Computed values

- fluorite-type cobalt disilicide (#225): r2SCAN meta-GGA principal plasma energy ratio ħω_p,mid/ħω_p,max 1, solar absorption efficiency of a flat surface 42 %, daylight transmittance at a film thickness of 10 nm 60 %, plasmonic FOM (−Re ε/Im ε) at 633 nm 0.00, power reflection coefficient at 633 nm 24 %, reflectance difference between polarizations at 633 nm 0 points
- PtRh3Zr3YSb4 (#160): HSE06 hybrid DFT calculated electronic band gap 1.43 eV
- K4Ni3F10 (I4/mmm): r2SCAN+U bulk modulus K 69 GPa
- Cd2HgMgS4 (#121): derived from AMSET without the carriers' screening of phonons (r2SCAN's bands fitted to HSE06's, with spin-orbit coupling), and from the phonons' Boltzmann equation (r2SCAN+rVV10) dimensionless figure of merit at 900 K, optimised over electron concentration, with the phonon thermal conductivity scaled from 300 K 0.46
- Cd2Au2Cs (#139): r2SCAN, from the optical spectrum plasma frequency of the conduction electrons 4.72 eV
- Tc6VGe (#187), (10-13) slab: r2SCAN meta-GGA γ_surf 2.32 J/m²
- WTi (#12): r2SCAN, intrinsic part, bands filled at 300 K (remark: without its moments) SHC for spin along the spin-current direction (r2SCAN) 272 ħ/e S/cm, spin Hall conductivity σSH from the r2SCAN meta-GGA -383 ħ/e S/cm
- Zn2CdAs2 (#142), (103) slab: r2SCAN meta-GGA γ_surf 0.52 J/m²
- ordered Mg0.5Cd0.5Sb2 (#22), temperature: 300: Boltzmann equation in PET-MAD, on a structure that the potential relaxed and DFT didn't off-diagonal share of the lattice thermal conductivity at 300 K in an MLIP-based BTE calculation 1.92 %, relative weight of the four-phonon channel in the scattering of phonons that carry heat, from MLIP-based Boltzmann transport at 300 K 14.8 %, phonon mean free path at 50% cumulative lattice thermal conductivity at 300 K (BTE, machine-learning potential) 61.0 nm, κph(300 K) along a from Boltzmann transport with a machine-learned force field 2.04 W/(m·K), MLIP-BTE κl ∥ b at 300 K 2.41 W/(m·K), c-axis κ_lat at 300 K from Boltzmann transport with a machine-learned force field 2.71 W/(m·K)
- CuY2Si3 (#187), spin-orbit: if heavy: r2SCAN meta-GGA ω_log (r2SCAN, with any SOC correction) 22.1 meV, London magnetic penetration depth of the defect-free crystal (r2SCAN plus any SOC correction) 50 nm, clean-limit coherence length (r2SCAN, with any SOC correction) 1017 nm, r2SCAN λ⟨ω²⟩ with spin-orbit correction where applied 341 meV²
- Cd5Te4S (R3m): strained cells' levels (r2SCAN, without spin-orbit coupling) deformation potential Ξ of the conduction band 3.4 eV
- TiZn3Ge2N6 (#33): r2SCAN, on the structure from HSE06, of the electrons alone, at long wavelengths r2SCAN refractive index 2.459, birefringence calculated with r²SCAN 0.042
- ordered W0.5Mo0.5S2 (#187), carriers: holes: a model fitted to full electron-phonon transport (PBEsol, on bands fitted to HSE06's) p-type PF_max (averaged over directions, model fitted to full electron-phonon matrix elements) 30 μW/(cm K²)
- WGd6O12 (#148): r2SCAN meta-GGA atomic volume 14.1 Å³/atom
- AgCrVO3F3 (P212121): r2SCAN+U maximum magnetic moment on an individual atom 2.36 μB, spontaneous magnetization 0.00 T, energy of the lowest non-ferromagnetic order relative to the ferromagnetic state -3 meV per magnetic atom
- MgTl4Te7 (#113): HSE06 hybrid DFT calculated electronic band gap 0.00 eV